1. *SiH₂F → *SiHF + *H over Mo(321): r2SCAN+rVV10//rev-vdW-DF2 (remark: the same calculation in rev-vdW-DF2 missed its lab check) activation barrier from the adsorbed reactant 0.07 eV
2. *CHCOH → *CCOH + *H over Ru(101̄5): optB88-vdW//rev-vdW-DF2 (remark: the same calculation in rev-vdW-DF2 missed its lab check) activation barrier from the adsorbed reactant 0.21 eV, energy of the transition state relative to the gas-phase reactant -3.44 eV
3. the reaction HCl* → Cl* + H* on Ir(111) precovered with 5.8 CO per nm², 1.03 nm² cell: RPBE//rev-vdW-DF2 (remark: the reactant is unbound in this method, so this means little) activation barrier from the adsorbed reactant 0.24 eV
4. surface reaction C₂H₅_ads → CH₃_ads + CH₂_ads over Rh(211): r2SCAN+rVV10//rev-vdW-DF2 (remark: the same calculation in rev-vdW-DF2 missed its lab check; the slab's lower magnetic state isn't used) activation barrier from the adsorbed reactant 0.99 eV